compound	symmetry	case	lab value	method	remark	result
PbGe2S4	Ama2, No. 40	-	-	r2SCAN+rVV10	-	mass per unit volume 4.74 g cm⁻³; formation energy with respect to competing phases 60 meV per atom; cohesive energy 3.78 eV/atom
Cu4TiTe4	P-43m	temperature: 300	-	r²SCAN	-	max. principal κ_L (300 K, BTE, r2SCAN) 5.01 W m-1 K-1; isotropic average of the lattice thermal conductivity tensor at room temperature without isotopic disorder (phonon Boltzmann equation, r2SCAN meta-GGA) 5.05 W m-1 K-1; τ_4ph⁻¹/τ_tot⁻¹ for heat-carrying modes (r2SCAN-BTE, T = 300 K) 12 %; κ-weighted median phonon MFP (r2SCAN, BTE, 300 K) 135.7 nm; r2SCAN-BTE κ_l ∥ a at room temperature 5.01 W m-1 K-1; b-axis κ_l at room temperature obtained by solving the BTE with the r²SCAN functional 5.01 W m-1 K-1
Sr2AlNbO6	Fm-3m	-	-	the Bethe-Salpeter equation (on r2SCAN's bands)	-	BSE-calculated electron–hole binding energy of the lowest-lying spin-singlet exciton 0.885 eV; energy of the lowest singlet exciton relative to the lowest triplet 217.5 meV
tetragonal pentatantalum trisilicide	-	-	band gap 0 eV (metallic, no gap)	r2SCAN+rVV10	-	theoretical band gap 0.00 eV
half-Heusler MgPtSb	F-43m	wavelength: 633, thickness: 10	-	PBEsol, for the best-conducting or the mean polarisation	above a zero of ε1 at 2.00 eV that is too damped to count	energy of the lowest-lying plasmon mode for the most conducting or the mean polarization 14.88 eV
SrSb2SeF	I4/mmm, No. 139	-	-	r2SCAN+rVV10	-	magnetic moment per atom 0.00 μB per atom
Ga5SbP4	Cm	-	-	HSE06	-	formation energy per atom -0.43 eV/atom
KAsH2	C2, No. 5	-	-	PBEsol	-	formation energy per atom -0.22 eV/atom
Bi2O2(TeO3)	Aem2	-	-	r²SCAN	-	clamped-ion dielectric permittivity ε(∞) 5.16
Sc2W2AlC2N	P63/mmc, No. 194	-	-	r²SCAN	-	degree of current spin polarization (negative when minority-spin dominated) 0.0 %; minimum plasma frequency over all directions 1.26 eV; plasma frequency maximized over polarization directions 1.88 eV; electron mean free path–resistivity product λρ_0 39.3 10⁻¹⁶ Ω m²; ρ × λ (best axis) 32.0 10⁻¹⁶ Ω m²; (ρλ)_max (worst axis) 72.0 10⁻¹⁶ Ω m²
K4HgP2	R-3m	-	-	r2SCAN+rVV10	-	mass per unit volume 2.84 g cm⁻³; formation energy with respect to competing phases -51 meV per atom; cohesive energy 2.13 eV/atom
CaLaON	F-43m	-	-	a learned potential, quasi-harmonic to first order, on a structure that the potential relaxed and DFT didn't	-	thermal expansion coefficient along the c axis at room temperature from a machine-learned potential 10.9 ppm/K